Simulation summary

r²SCAN predicts that Cd2SO [P-4m2] (remark: doubtful: it includes the strain energy of another functional's geometry) has an energy of mixing ΔE_mix (reference states: CdO and CdS, both in space group F-43m) of 56.32 meV/atom.